DFT results

crystal & space group & system & theory & remark & tensile surface stress averaged over directions [N/m] \\
\hline
SrMg$_9$Ga$_3$ (010) surface & C2/m, monoclinic & a half layer of SrMgGa termination above 2 Mg & r2SCAN & - & 0.9 \\
hexagonal vanadium diboride (10$\bar{1}$0) surface & - & a half layer of V termination above B & r2SCAN & - & 2.6 \\
CaNiAs (0001) surface & P$\bar{6}$m2, hexagonal & a half layer of Ca termination above NiAs & r2SCAN & - & -0.6 \\
Y6PdZn5 & Immm & (100) surface, ending in Y6PdZn5 over Y6PdZn5 & r2SCAN & - & 1.1 \\
B2 YAu & Pm-3m & (100) surface, ending in half a plane of Au over Y & r2SCAN & - & 0.4 \\
anti-Ruddlesden–Popper Ba$_4$As$_2$O (101) surface & I4/mmm, tetragonal & a half layer of BaO termination above Ba & r2SCAN+rVV10 & - & 0.5 \\
Ir3Si2 & P-3m1 & (0001) surface, ending in half a plane of Ir over Si & r2SCAN & - & 3.1 \\
PtSnTe (100) surface & Pca2$_1$, orthorhombic & SnTe termination above 2 Pt & r2SCAN & - & -0.7 \\
copper diselenite (100) surface & C2/c, monoclinic & Se termination above 2 O & r2SCAN+rVV10 & - & -0.1 \\
Nb$_5$Ge$_3$ (101) surface & I4/mcm, tetragonal & a half layer of Ge termination above Nb & r2SCAN & - & 2.1 \\
hollandite-type AgMn$_4$O$_8$ (310) surface & - & O termination above 2 O & r2SCAN & - & 2.6 \\
TiAl3-type TaPd$_3$ (101) surface & - & a half layer of Pd termination above Pd and Ta & r2SCAN & - & 2.9 \\
Ba4Ir3TaO12 & R-3m & (10-14) surface, ending in half a plane of Ba2O2 over Ir & r2SCAN & - & 0.2 \\
Ca2TiO4 & Pnma & (100) surface, ending in Ca over 2 O & r2SCAN & - & -0.9 \\
BiScRuO$_6$ (0001) surface & P$\bar{3}$1c, trigonal & a half layer of Bi termination above 3 O & r2SCAN & - & -0.8 \\
V2Pd3 & I4/mmm & (103) surface, ending in half a plane of Pd over V, Pd and Pd & r2SCAN & - & 1.2 \\
B1 thorium monoantimonide (100) surface & - & ThSb termination above ThSb & r2SCAN+rVV10 & - & 1.9 \\
Y3InO & Ama2 & (010) surface, ending in In over 3 Y & r2SCAN+rVV10 & - & 0.4 \\
MoPt2-type WPt$_2$ (001) surface & - & Pt termination above W & r2SCAN & - & 4.5 \\
Cu$_4$HfTe$_4$ (001) surface & I$\bar{4}$2m, tetragonal & Cu termination above 2 Te & r2SCAN+rVV10 & - & 0.1 \\
Ta$_3$SiN (100) surface & Cmcm, orthorhombic & Ta$_3$SiN termination above Ta$_3$SiN & r2SCAN & - & 2.0 \\
Mn3Al10 & P63/mmc & (10-10) surface, ending in 2 Al over 2 Al and Mn & r2SCAN & - & 1.0 \\
Ho2Al3Si2 & C2/m & (010) surface, ending in Ho2Al3Si2 over Ho2Al3Si2 & r2SCAN & - & 2.3 \\
DyCuW2O8 & P-1 & (001) surface, ending in half a plane of Cu over O & r2SCAN & 4f levels left out & -0.2 \\
ErNiB4 & Pbam & (211) surface, ending in ErNiB4 over ErNiB4 & r2SCAN & - & 2.6 \\
shandite-type Ni$_3$Tl$_2$S$_2$ (10$\bar{1}$1) surface & - & a half layer of NiTl termination above S & r2SCAN & - & 0.1 \\
C54 titanium disilicide (111) surface & Fddd, orthorhombic & Si termination above Si and Ti & r2SCAN & - & 1.3 \\
Nb$_3$B$_3$C (110) surface & Cmcm, orthorhombic & Nb termination above Nb and C & r2SCAN & - & 1.4 \\
BaZrN$_2$ (001) surface & P4/nmm, tetragonal & Ba termination above N & r2SCAN & - & 2.2 \\
L21 Co$_2$NbAl (110) surface & - & Co$_2$NbAl termination above Co$_2$NbAl & r2SCAN & - & 3.2 \\
Ag2SiS3 & P21/c & (001) surface, ending in half a plane of Ag over 2 S, Ag, S, 2 Si, S, Ag, 2 S and 2 Ag & r2SCAN & - & -0.3 \\
LiScS$_2$ (10$\bar{1}$4) surface & R$\bar{3}$m, rhombohedral & LiScS$_2$ termination above LiScS$_2$ & r2SCAN & - & 0.9 \\